Simulation summary

With HSE06 hybrid DFT, we obtain for W substituting for V in MnBiVO5 (P-1) (1 in 4) a lattice constant a of 5.430 Å, a lattice constant b of 7.034 Å, a lattice constant c of 7.098 Å, a mean distance from the doped site to its 4 nearest neighbours of 1.770 Å and a change in volume per atom of 2.749 %.
With r2SCAN meta-GGA, we obtain for a neutral interstitial N atom in Co4 Ir1 Nb1 (F-43m, #216) (24-atom cell) a largest shift of a host atom of 0.360 Å.
Calculations on a vanadium-for-S substitution in Ba1 Mg1 O8 S2 (R-3, #148) (25% V) with r2SCAN meta-GGA yield a net spin moment of the cell of 1 μB and a largest spin moment on one atom of 0.309 μB.
With DFT-LDA, we obtain for the (1 1 0) Mo1 Nb1 surface (Pm-3m, #221) (9.0 Å film) a calculated band gap of 0.00 eV.